| Compound | Space group | System | Functional | Theoretical widest DOS gap near the Fermi level E_F [eV] | Theoretical energy gap between occupied and unoccupied states [eV] |
|---|---|---|---|---|---|
| magnesium indium selenide | I-4 | Te_Se, 1 in 20 | r2SCAN meta-GGA | 1.766 | 1.766 |
| ZnAl2SnO6 | R3 | neutral V_O (site 1 of 2), 40-atom cell | r²SCAN+D3(BJ)-ATM | 2.389 | 2.389 |